Calculated properties

## the gas-phase insertion Ga(CH3)3 + GeH2 → Ga(GeH2CH3)(CH3)2
ωB97X-D3(BJ) results
reacting Ga-C bond length in reactant 1: 1.97 angstrom
Mayer bond index for the Ga-C bond that reacts in the first reactant: 1.03
q(Ga) (Hirshfeld, reactant 1): 0.52 e

## protonolysis reaction Ga(C2H5)2(OH)(g) + H2O(g) → Ga(C2H5)(OH)2(g) + C2H6(g)
ωB97X-D3(BJ) results
reacting Ga-C bond length in reactant 1: 1.97 angstrom
Mayer bond index for the Ga-C bond that reacts in the first reactant: 1.02
q(Ga) (Hirshfeld, reactant 1): 0.54 e
H–O interatomic distance for the bond undergoing reaction in the second reactant: 0.96 angstrom
Mayer bond order of the second reactant's reacting hydrogen–oxygen bond: 1.00

## the gas-phase protolysis Ga(C2H5)I2 + HI → GaI3 + C2H6
ωB97X-D3(BJ) results
reacting Ga-C bond length in reactant 1: 1.95 angstrom
Mayer bond index for the Ga-C bond that reacts in the first reactant: 1.04
q(Ga) (Hirshfeld, reactant 1): 0.39 e
H–I interatomic distance for the bond undergoing reaction in the second reactant: 1.61 angstrom
Mayer bond order of the second reactant's reacting hydrogen–iodine bond: 0.99